Simulation summary

We ran r2SCAN on an O atom (bonded to 2 In and 1 Ga at 1.79 to 2.13 Å) in amorphous mixed oxide of indium, gallium and zinc in the atomic proportions 2:1:1 (quenched sample no. 5, free of defects) (remark: such values missed their lab check; a learned potential made the glass) and found that its quadrupole coupling C_Q of ¹⁷O is 4.76 MHz and its field-gradient asymmetry η is 0.42.

We ran HSE06 on r2SCAN geometries on an O atom (bonded to 3 Ga; 3.94 Å from the defect) at interstitial H (charge -1; as H on metal; nearest metals Zn at 1.8 Å, In at 1.9 Å, Ga at 2.6 Å, Zn at 2.7 Å and Ga at 3.4 Å) in amorphous InGaZnO4 of low density (5.53 g/cm³) (remark: such values missed their lab check; a learned potential made the glass; usually not the lowest form at this charge) and found that its quadrupole coupling C_Q of ¹⁷O is 5.09 MHz.

When an O atom (bonded to 2 In, 1 Ga and 1 Zn; to 1 In, 1 Ga and 1 Zn without the defect; 3.89 Å from the defect) at interstitial H (charge -1; as a hydroxyl; nearest metals Ga at 2.5 Å, In at 2.7 Å, Ga at 3.2 Å, In at 3.2 Å and Ga at 3.5 Å) in amorphous In-Ga-Zn oxide (In:Ga:Zn = 2:2:1) is calculated with r2SCAN (remark: such values missed their lab check; a learned potential made the glass; it may ionize in a larger cell; metals trap two of the electrons, and in HSE06 such forms are almost never as stable as charge +1; includes a lasting rearrangement of the glass), the quadrupole coupling C_Q of ¹⁷O is 3.38 MHz and the field-gradient asymmetry η is 0.61.

We ran HSE06 on r2SCAN geometries on an O atom (bonded to 2 Ga and 1 Zn; 2.94 Å from the defect) at an O vacancy holding one H (charge +1; as H on metal; the missing O was bonded to 3 Ga; nearest metals Ga at 1.7 Å, Ga at 2.7 Å, Zn at 3.2 Å, Ga at 3.3 Å and Zn at 3.5 Å) in amorphous mixed oxide of indium, gallium and zinc in the atomic proportions 1:2:1 (remark: such values missed their lab check; a learned potential made the glass) and found that its quadrupole coupling C_Q of ¹⁷O is -5.38 MHz.

We ran r2SCAN on an O atom (bonded to 2 Ga and 1 Zn; 3.37 Å from the defect) at interstitial H (charge -1; as a hydroxyl; nearest metals Ga at 2.4 Å, Zn at 2.4 Å, Ga at 2.7 Å, Ga at 2.9 Å and Ga at 2.9 Å) in amorphous Ga-Zn oxide (Ga:Zn = 2:1) (remark: such values missed their lab check; a learned potential made the glass; metals trap two of the electrons, and in HSE06 such forms are almost never as stable as charge +1; includes a lasting rearrangement of the glass) and found that its quadrupole coupling C_Q of ¹⁷O is 5.88 MHz and its field-gradient asymmetry η is 0.29.

When an O atom (bonded to 3 In at 2.08 to 2.17 Å) in amorphous mixed oxide of indium, gallium and zinc in the atomic proportions 4:1:1 (quenched sample no. 2, free of defects) is calculated with r2SCAN (remark: such values missed their lab check; a learned potential made the glass), the quadrupole coupling C_Q of ¹⁷O is 3.33 MHz and the field-gradient asymmetry η is 0.69.

We ran LAK on r2SCAN geometries on an O atom (bonded to 1 In and 3 Zn; 2.77 Å from the defect) at interstitial H (charge -1; as H on metal; nearest metals Zn at 1.7 Å, Zn at 1.8 Å, In at 2.8 Å, Zn at 2.9 Å and Zn at 3.1 Å) in amorphous In-Zn oxide (In:Zn = 1:1) (remark: such values missed their lab check; a learned potential made the glass; usually not the lowest form at this charge) and found that its quadrupole coupling C_Q of ¹⁷O is -2.13 MHz.

When an O atom (bonded to 2 Ga and 2 Zn at 1.90 to 2.06 Å) in amorphous mixed oxide of indium, gallium and zinc in the atomic proportions 1:3:2 (quenched sample no. 1, free of defects) is calculated with HSE06 on r2SCAN geometries (remark: such values missed their lab check; a learned potential made the glass), the quadrupole coupling C_Q of ¹⁷O is 3.42 MHz.

We ran LAK on r2SCAN geometries on an O atom (bonded to 4 In; 3.01 Å from the defect) at interstitial H (charge -1; as H on metal; nearest metals In at 1.9 Å, In at 2.2 Å, In at 2.6 Å, In at 3.2 Å and In at 3.3 Å) in amorphous In-Ga-Zn oxide (In:Ga:Zn = 10:1:1) (remark: such values missed their lab check; a learned potential made the glass; usually not the lowest form at this charge; the sign means little, as η is near 1) and found that its quadrupole coupling C_Q of ¹⁷O is 2.18 MHz.

We ran HSE06 on r2SCAN geometries on an O atom (bonded to 1 Ga and 2 Zn; 3.55 Å from the defect) at an O vacancy (charge +2; the missing O was bonded to 1 Ga and 2 Zn; nearest metals Ga at 1.8 Å, Zn at 2.6 Å, Zn at 3.0 Å, Zn at 3.3 Å and Zn at 3.5 Å) in amorphous In-Ga-Zn oxide (In:Ga:Zn = 1:3:6) (remark: such values missed their lab check; a learned potential made the glass; includes a lasting rearrangement of the glass) and found that its quadrupole coupling C_Q of ¹⁷O is 4.94 MHz.

When an O atom (bonded to 2 In and 1 Ga at 1.84 to 2.19 Å) in amorphous In-Ga-O with In:Ga = 1:2 (quenched sample no. 2, free of defects) is calculated with HSE06 on r2SCAN geometries (remark: such values missed their lab check; a learned potential made the glass), the quadrupole coupling C_Q of ¹⁷O is 5.11 MHz.

We ran HSE06 on r2SCAN geometries on an O atom (bonded to 2 In and 1 Zn; 2.92 Å from the defect) at an O vacancy (charge +2; the missing O was bonded to 1 In, 1 Ga and 2 Zn; nearest metals Zn at 2.6 Å, Zn at 2.9 Å, Ga at 3.1 Å, In at 3.1 Å and In at 3.4 Å) in amorphous mixed oxide of indium, gallium and zinc in the atomic proportions 3:1:2 (remark: such values missed their lab check; a learned potential made the glass; includes a lasting rearrangement of the glass) and found that its quadrupole coupling C_Q of ¹⁷O is 6.62 MHz.

When an O atom (bonded to 2 In, 1 Ga and 1 Zn; 3.84 Å from the defect) at interstitial H (charge -1; as a hydroxyl; nearest metals Ga at 2.4 Å, Zn at 2.6 Å, In at 2.7 Å, Ga at 2.8 Å and In at 2.9 Å) in amorphous mixed oxide of indium, gallium and zinc in the atomic proportions 3:2:1 is calculated with LAK on r2SCAN geometries (remark: such values missed their lab check; a learned potential made the glass; it may ionize in a larger cell; metals trap two of the electrons, and in HSE06 such forms are almost never as stable as charge +1), the quadrupole coupling C_Q of ¹⁷O is -1.55 MHz.

We ran r2SCAN on an O atom (bonded to 4 Zn; 3.96 Å from the defect) at interstitial H (charge +1; as a hydroxyl; nearest metals Zn at 2.5 Å, Zn at 2.5 Å, Zn at 2.7 Å, Zn at 2.9 Å and Zn at 3.2 Å) in amorphous Ga-Zn-O with Ga:Zn = 1:2 (remark: such values missed their lab check; a learned potential made the glass; includes a lasting rearrangement of the glass) and found that its quadrupole coupling C_Q of ¹⁷O is 2.23 MHz and its field-gradient asymmetry η is 0.62.

We ran r2SCAN on an O atom (bonded to 1 Ga and 3 Zn; to 1 In, 1 Ga and 2 Zn without the defect; 2.79 Å from the defect) at an O vacancy (charge +2; the missing O was bonded to 1 In, 1 Ga and 1 Zn; nearest metals Ga at 1.9 Å, In at 2.1 Å, Zn at 2.3 Å, Zn at 3.2 Å and Zn at 3.3 Å) in amorphous mixed oxide of indium, gallium and zinc in the atomic proportions 1:1:4 (remark: such values missed their lab check; a learned potential made the glass; includes a lasting rearrangement of the glass) and found that its quadrupole coupling C_Q of ¹⁷O is 2.08 MHz and its field-gradient asymmetry η is 0.48.

When an O atom (bonded to 1 In and 2 Ga; 3.27 Å from the defect) at an O vacancy holding one H (charge -1; as H on metal; the missing O was bonded to 3 Ga; nearest metals Ga at 1.6 Å, In at 1.8 Å, Ga at 2.1 Å, Ga at 3.1 Å and Ga at 3.4 Å) in amorphous In-Ga oxide (In:Ga = 1:5) is calculated with r2SCAN (remark: such values missed their lab check; a learned potential made the glass; metals trap two of the electrons, and in HSE06 such forms are almost never as stable as charge +1), the quadrupole coupling C_Q of ¹⁷O is 4.92 MHz and the field-gradient asymmetry η is 0.70.